Computed values

At the hybrid DFT (HSE06) level, SrCa3Pd4 [P4/mmm] (remark: doubtful: it includes the strain energy of another functional's geometry) shows a formation energy of -0.71 eV/atom. At the DFT (r2SCAN) level, tetragonal Al4SnSiSe2 [I-4, no. 82] shows a formation energy of -0.32 eV/atom. At the hybrid DFT (HSE06) level, cubic MgZrPdCu [F-43m, no. 216] (remark: doubtful: it includes the strain energy of another functional's geometry) shows a formation energy of -0.47 eV/atom. At the PET-MAD-S 1.6 (machine-learned potential) level, TiNb5 [Cmmm] shows a formation energy of 0.01 eV/atom. According to MS-PBEl, orthorhombic B5PAs2Sb2 [Imm2, no. 44] (remark: doubtful: it includes the strain energy of another functional's geometry) has a formation energy of 0.10 eV/atom. At the PET-OMAD-S (machine-learned potential) level, tetragonal YScCu [P4/nmm, no. 129] shows a formation energy of -0.17 eV/atom. At the hybrid DFT (HSE06) level, monoclinic La2Ni3PdAu3 [Cm, no. 8] shows a formation energy of -0.52 eV/atom. At the MACE-MPA-0 (machine-learned potential) level, hexagonal Zr3Ir2RhAl3 [P-62m, no. 189] shows a formation energy of -0.90 eV/atom. At the mBEEF level, tetragonal BaZrN2 [I-42d, no. 122] (remark: doubtful: it includes the strain energy of another functional's geometry) shows a formation energy of -1.47 eV/atom. At the DFT (r2SCAN) level, tetragonal Ta2RuPt [I4/mmm, no. 139] shows a formation energy of -0.52 eV/atom. At the DFT (PBEsol) level, orthorhombic ZrTaC2 [Pmmn, no. 59] shows a formation energy of -0.84 eV/atom. According to MS-PBEl, a nanosheet of monoclinic In3Ga3S2Te4 [Cm, no. 8] (1 layer thick) (remark: doubtful: it includes the strain energy of another functional's geometry) has a formation energy of -0.37 eV/atom. According to MACE-MPA-0 (machine-learned potential), cubic Cs2MnBr6 [Fm-3m, no. 225] has a formation energy of -1.37 eV/atom. At the DFT (PBEsol) level, monoclinic Zr3Ni2Si4 [C2/m, no. 12] shows a formation energy of -0.93 eV/atom. According to BLYP, cubic ZrAuIn [F-43m, no. 216] (remark: doubtful: it includes the strain energy of another functional's geometry) has a formation energy of -0.48 eV/atom. According to hybrid DFT (HSE06), trigonal SrPb2Te3 [P-3m1, no. 164] has a formation energy of -0.95 eV/atom. At the N12 level, Hf3ZrNi6 [Cm] shows a formation energy of -0.41 eV/atom. According to SCAN+rVV10, orthorhombic SiTe [Cmc21, no. 36] has a formation energy of 0.02 eV/atom. According to SevenNet-l3i5 (machine-learned potential), rhombohedral Lu8O8H5F3 [R3m, no. 160] has a formation energy of -2.90 eV/atom. According to DFT (PBEsol), hexagonal Ti4C2PSe [P-6m2, no. 187] has a formation energy of -1.15 eV/atom. At the DFT (PBEsol) level, rhombohedral PtAu3 [R-3m, no. 166] shows a formation energy of 0.01 eV/atom. According to DFT (LDA), tetragonal CdHg2Zn2Te5 [I-4m2, no. 119] (remark: doubtful: it includes the strain energy of another functional's geometry) has a formation energy of -0.18 eV/atom. According to SevenNet-0 (machine-learned potential), Fe2CoPt3 [Cmmm] has a formation energy of -0.11 eV/atom. At the DFT (PBEsol) level, Sc3BiS6 [P21/m] shows a formation energy of -1.55 eV/atom. At the PET-OMat-S (machine-learned potential) level, Rb2LiCrI6 [P-3m1] shows a formation energy of -1.14 eV/atom. According to hybrid DFT (HSE06), tetragonal Hf3TiIr2Al16 [I4mm, no. 107] has a formation energy of -0.56 eV/atom. According to DFT (r2SCAN), tetragonal Sc5Cu4Al [P4/mmm, no. 123] has a formation energy of -0.33 eV/atom. According to DFT (PBEsol), orthorhombic Sr2Ni3RuGe4 [C222, no. 21] (remark: doubtful: it relaxed to a cell whose proportions differ from the given one's by over 8%) has a formation energy of -0.54 eV/atom. According to hybrid DFT (HSE06), tetragonal Ca4Mg4Si3Ge [I4mm, no. 107] has a formation energy of -0.48 eV/atom. At the hybrid DFT (HSE06) level, monoclinic MoGaO3 [C2/c, no. 15] (remark: not the ground state) shows a formation energy of -1.68 eV/atom. According to DFT (r2SCAN), trigonal Ni5AgIn9 [P31m, no. 157] has a formation energy of -0.17 eV/atom. At the DFT (LDA) level, tetragonal ScZrRuAg [P4mm, no. 99] (remark: doubtful: it includes the strain energy of another functional's geometry) shows a formation energy of -0.40 eV/atom.